Calculated properties

MgRh2PtB (P4/mmm), neutral Rh-on-Mg antisite, 30-atom cell, from the pure elements by DFT-r2SCAN → ΔE$_f$ 3.36 eV
Zn2Ga3Al6 (R-3m), neutral Ga-on-Zn antisite, 44-atom cell, from the pure elements by DFT-r2SCAN → ΔE$_f$ 0.09 eV
SnHfO$_4$ (P2/c), (010) facet, 11.5 Å thick layer by DFT (LDA) (remark: doubtful: it includes the strain energy of another functional's geometry) → surface formation energy 1.78 J/m^2
Pt$_2$B (Fddd), neutral Pt self-interstitial ($\mathrm{Pt_{i}}$), B-rich limit, 24-atom supercell by DFT-r2SCAN → ΔE$_f$ 3.25 eV
NiNbSi (P4/nmm), Ga substitutional on Si (GaSi), 1-in-8 replacement by DFT-r2SCAN → substitution energy 1.16 eV
HgTeSe2 (C2/m), sheet, 1 layer by rVV10 → electron affinity (EA) 4.07 eV
PbAuPt$_2$La$_4$ (Pmm2) by DFT-r2SCAN → theoretical E$_{gap}$ 0.00 eV
CaCsBr$_3$ (Cmcm), (100) facet, 4.3 Å thick layer by DFT-HSE06 → electron affinity (EA) 2.30 eV
NiCo$_2$Ru (P4/mmm) by DFT-r2SCAN → E$_{form}$ 0.09 eV/atom
Cd4STe3 (Pmm2), Br substituting for S, 1 in 4 by DFT-HSE06 → substitution energy 0.81 eV
PbO$_2$ (Pnma), Zr substitutional on Pb (ZrPb), 1-in-8 replacement by DFT-HSE06 (remark: doubtful: the average over energy may be far from the value at the Fermi level itself, and can even change the other way) → electronic density of states near the Fermi level (within about 0.4 eV) 0.020 states/eV per atom
SrTaF7 (P21/m), (010) surface, 10.8 Å film by DFT-PBEsol → surface formation energy 0.23 J/m^2
Hf4S3Se4Te (Pm), neutral S vacancy (site 2 of 3), 24-atom cell, from the pure elements by PET-OMat-S (machine-learned potential) (remark: doubtful: it includes the strain energy of another functional's geometry) → ΔE$_f$ 3.72 eV
Ni$_3$V, (10-10) film, ~8 Å thick, outermost Ni replaced by Pd by DFT-HSE06 → theoretical E$_{gap}$ 0.00 eV
HfZnN$_2$ (R$\bar{3}$m), (11$\bar{2}$0) facet, 5.0 Å thick layer by DFT-PBEsol → surface formation energy 1.62 J/m^2
V$_3$TiC$_2$Ge$_2$ (P3m1), Al substitutional on Ge ($\mathrm{Al_{Ge}}$) (6-fold site), 1-in-8 replacement by DFT-PBEsol → electronic density of states near the Fermi level (within about 0.4 eV) 0.596 states/eV per atom
NbCu2 (P6/mmm), (10-10) surface, 11.0 Å film by N12 (remark: doubtful: it includes the strain energy of another functional's geometry) → surface formation energy 2.35 J/m^2
vacancy-ordered double perovskite Rb2HfCl6 (Fm-3m), (111) surface, 5.8 Å film by TM → ionization potential 7.02 eV
ordered KTa$_{0.5}$Nb$_{0.5}$O$_3$ (Cm) by DSH → theoretical largest energy gap near the Fermi level 4.484 eV, theoretical HOMO-LUMO gap 4.484 eV; vs experiment: KTa0.5Nb0.5O3 (alloy): band gap = 3.6 eV
Cs2AgF4 (I4/mmm), (001) surface, 14.4 Å film by DFT-PBEsol → work function Φ 4.17 eV
ordered ScAs$_{0.25}$Sb$_{0.75}$ (Cmmm), neutral H at an interstitial site ($\mathrm{H_{i}}$), supercell of 32 atoms by DFT-HSE06 (remark: doubtful: the average over energy may be far from the value at the Fermi level itself, and can even change the other way) → electronic density of states near the Fermi level (within about 0.4 eV) 0.134 states/eV per atom
BiZn$_2$ScO$_6$ (R3), neutral Sc-on-Zn antisite (ScZn) (site 1 of 2), supercell of 40 atoms by r2SCAN+rVV10 → total spin moment per cell 1 μ_B, max. atomic spin moment m$_s$ 0.178 μ_B
LaTaO4 (I41/a), (001) surface, 5.7 Å film by DFT-r2SCAN → electron affinity (EA) 2.10 eV
SnPd$_5$Se$_2$ (I4/mmm) by r2SCAN+D3(BJ) → mean atomic volume 18.0 Å³ per atom
orthorhombic CaZrO3 (Pnma), C substituting for O (3-fold site), 1 in 24 by DFT-PBEsol → total spin moment per cell 2 μ_B
SrPdP (I41md), (100) surface, 6.3 Å film by MS1 → electronic density of states near the Fermi level (within about 0.2 eV) 0.698 states/eV per atom
MgZn3S2Se2 (P3m1), Ag substituting for Zn (site 4 of 6), 1 in 18 by DFT-r2SCAN → substitution energy 2.34 eV
CdPb$_5$S$_3$Se$_3$ (Pmm2), N substitutional on S (NS) (site 1 of 3), 1-in-6 replacement by DFT-PBEsol → substitution energy 3.36 eV
HPb$_2$PF$_{10}$ (P$\bar{1}$), Ge substitutional on Pb (GePb), 1-in-4 replacement by DFT-HSE06 (remark: doubtful: it includes the strain energy of another functional's geometry) → substitution energy 1.18 eV
PdZrSb (Pnma), (001) facet, 15.8 Å thick layer by mBEEF → electronic density of states near the Fermi level (within about 0.2 eV) 0.540 states/eV per atom
Na4SnSe4 (P-421c), (001) surface, 10.9 Å film by DFT-PBEsol → electron affinity (EA) 3.96 eV
ZrRhAs (F-43m), (110) surface, 8.5 Å film by r2SCAN+rVV10 → theoretical minimum vertical band gap 0.215 eV